With rev-vdW-DF2, we obtain for SiH<sub>3</sub> adsorbed on the Cp-precovered, Co/Si-terminated CoSi(100) surface (1.9 Cp/nm²) (1.56 nm² of surface per periodic cell) a minimum adsorbate–surface Si–Co distance of 2.27 angstrom, a shortest silicon-silicon bond from adsorbate to surface of 2.69 angstrom, a minimum adsorbate–surface H–Co distance of 1.58 angstrom and a longest Si–H bond in the adsorbed species of 1.75 angstrom.